DFT results

Calculations on LiScO2 in R-3m with r²SCAN yield a bulk modulus B of 117 GPa.
Calculations on Fe5Co3Ni2 in P2/m with r²SCAN yield a bulk modulus B of 193 GPa.
Calculations on VCo2Pt in I-4m2 with r²SCAN yield a bulk modulus B of 211 GPa.
Calculations on hexagonal nickel(II) telluride with r²SCAN yield a bulk modulus B of 54 GPa. Experiment gives it a bulk modulus of 103 GPa.